Computed values

When monoclinic GeN₄Si₂(010) surface (space group No. 11) (7.4 Å film) is calculated with DFT (LDA), the avg. NN distance rNN is 1.696 Å, the film thickness t from the outermost nuclear positions is 6.464 Å and the shortest interatomic distance d_min is 1.599 Å.
We ran DFT-PBE on the (001) surface of VF2 (space group P42/mnm) (8.2 Å film) and found that its avg. NN distance rNN is 2.046 Å, its film thickness t from the outermost nuclear positions is 6.417 Å and its shortest interatomic distance d_min is 2.021 Å.
When tetragonal C₂TaTi(110) surface (space group No. 123) (4.4 Å film) is calculated with DFT-r2SCAN, the avg. NN distance rNN is 2.137 Å, the film thickness t from the outermost nuclear positions is 2.268 Å and the shortest interatomic distance d_min is 2.126 Å.
We ran DFT-PBE on hexagonal Hg₂Na(112̄0) surface (space group No. 191) (10.3 Å film) and found that its avg. NN distance rNN is 3.140 Å, its film thickness t from the outermost nuclear positions is 8.175 Å and its shortest interatomic distance d_min is 2.988 Å.
We ran DFT-PBEsol on tetragonal Al₂CuNi(110) surface (space group No. 123) (8.2 Å film) and found that its avg. NN distance rNN is 2.463 Å, its film thickness t from the outermost nuclear positions is 6.319 Å and its shortest interatomic distance d_min is 2.384 Å.
When the (110) surface of B2 IrAl (space group Pm-3m) (4.2 Å film) is calculated with DFT-PBEsol, the avg. NN distance rNN is 2.583 Å, the film thickness t from the outermost nuclear positions is 2.213 Å and the shortest interatomic distance d_min is 2.583 Å.
We ran rev-vdW-DF2 on a 2D form of hexagonal boron monoarsenide (space group No. 194) (4 layers) and found that its avg. NN distance rNN is 1.956 Å, its thickness d from the bottommost to the topmost atom is 10.98 Å and its mean interlayer distance is 3.656 Å.
When a (010)-cut slab of MoNb (about 9 Å thick ({110} on the underlying cubic axes), with Ti for the outermost Mo) is calculated with DFT-PBE, the avg. NN distance rNN is 2.760 Å, the thickness d from the bottommost to the topmost atom is 6.947 Å and the nearest-neighbor distance between a substituted site and the rest of the film is 2.735 Å.
When a sheet of 4H-SnS2 (space group P63mc) (2 layers) is calculated with PBE+D3(BJ), the avg. NN distance rNN is 2.583 Å, the thickness d from the bottommost to the topmost atom is 8.828 Å and the mean interlayer distance is 5.863 Å.
When monoclinic ordered W₀.₅Mo₀.₅Ni₂(100) surface (space group No. 12) (7.6 Å film) is calculated with DFT-PBEsol, the avg. NN distance rNN is 2.502 Å, the film thickness t from the outermost nuclear positions is 6.232 Å and the shortest interatomic distance d_min is 2.493 Å.
When a 2D form of FeNi₃S₄ is calculated with DFT-PBE, the avg. NN distance rNN is 2.208 Å, the thickness d from the bottommost to the topmost atom is 2.444 Å, the lattice parameter along the a axis is 5.253 Å, the mean separation ⟨d⟩ between iron and its 4 closest neighbors is 2.192 Å and the mean separation ⟨d⟩ between nickel and its 4 closest neighbors is 2.234 Å.
When orthorhombic Ca₂CdPd(010) surface (space group No. 38) (6.2 Å film) is calculated with DFT-PBE, the avg. NN distance rNN is 2.889 Å, the film thickness t from the outermost nuclear positions is 4.970 Å and the shortest interatomic distance d_min is 2.786 Å.
When a (010) film of RhSi (about 9 Å thick, with Ni for the outermost Rh) is calculated with DFT-PBE, the avg. NN distance rNN is 2.349 Å, the thickness d from the bottommost to the topmost atom is 7.457 Å and the nearest-neighbor distance between a substituted site and the rest of the film is 2.235 Å.
We ran DFT-PBEsol on orthorhombic AlAs₃GaIn(100) surface (space group No. 44) (10.3 Å film) and found that its avg. NN distance rNN is 2.480 Å, its film thickness t from the outermost nuclear positions is 8.891 Å and its shortest interatomic distance d_min is 2.415 Å.
When rhombohedral LiScTe₂(112̄0) surface (space group No. 160) (6.9 Å film) is calculated with DFT-PBEsol, the avg. NN distance rNN is 2.677 Å, the film thickness t from the outermost nuclear positions is 5.045 Å and the shortest interatomic distance d_min is 2.617 Å.
We ran r2SCAN+D3(BJ) on a 2D form of monoclinic ordered Hf₀.₈Zr₀.₂Se₂ (space group No. 12) (2 layers) and found that its avg. NN distance rNN is 2.664 Å, its thickness d from the bottommost to the topmost atom is 9.349 Å and its mean interlayer distance is 6.217 Å.